{"formula": "acetic acid adsorbed on bare anatase TiO2(001)", "case": "molecular adsorbate, areal density 0.78 nm⁻²", "xc": "r²SCAN+rVV10", "remark": "the real surface's reconstruction is left out; the surface is metastable, as it has a lower form; at best metastable, as a reacted form is lower in r2SCAN+rVV10; a bond of the surface opens", "deformation energy of the surface [eV]": 1.65, "deformation energy of the adsorbate [eV]": 2.64, "interaction energy of the deformed adsorbate and surface [eV]": -6.46, "nonlocal dispersion term of the adsorption energy [eV]": -0.23}
{"formula": "protolytic elimination of HBr from ScBr2F + HF to form ScBrF2 in the gas phase", "xc": "ωB97X-D3(BJ)", "Sc-F distance (new bond in the first product) [Å]": 1.83, "Sc-F Mayer bond order (new bond in the first product)": 0.93, "Hirshfeld charge on the Sc in the first product [e]": 0.87, "H-Br distance (new bond in the second product) [Å]": 1.42, "H-Br Mayer bond order (new bond in the second product)": 0.99}
{"formula": "Cl substituting for Cu at the Σ5 (310)[001] symmetric tilt grain boundary in θ-CuAl2", "case": "1.1 solute atoms per nm²", "xc": "GGA-PBEsol", "remark": "not checked against measurements; may include another fault beside the boundary", "segregation energy from the same sort of site in bulk CuAl2 (negative if bound) (most stable site) [eV]": -0.82}
{"formula": "hydroxylated monoclinic ZrO2 (-111) facet with 4.5 μ-OH groups per nm²", "case": "surface Zr atom (bonded to 6 O, and to Se of the adsorbate; 1.7 Å below the adsorbate-free surface's top heavy atom) beside reacted H2Se (split into HSe (on Zr) and H (on O)), coverage 0.75 × 10¹⁴ cm⁻²", "xc": "r²SCAN ΔSCF on r²SCAN+rVV10 geometries", "remark": "its lab check passed, but had no case like this; its calibration, in a metal, may not carry over; other products may be lower; less sure for a transition metal in a compound", "core-level Zr 3d5/2 binding energy (from the vacuum level of the adsorbate-free surface, calibrated to one measured line) [eV]": 185.98}